First-principles data

hcp columbium [P63/mmc]
functional: GGA-PBE
crystallographic density D_x: 8.296 g cm⁻³
mean nearest-neighbour (NN) spacing: 2.863 Å
a: 2.863 Å
length of lattice vector c: 5.241 Å
avg. distance from Nb to its 12 NNs: 2.980 Å
experimental value: Nb (bcc, Im-3m): density = 8.58 g/cm³

Sn2TeSSe2 [P2/m], 2 + 2 superlattice
functional: PBE+D3(BJ)
crystallographic density D_x: 5.875 g cm⁻³
mean nearest-neighbour (NN) spacing: 2.718 Å
a: 6.696 Å
b lattice parameter: 3.866 Å
length of lattice vector c: 12.12 Å
β angle of the conventional unit cell: 90.99 deg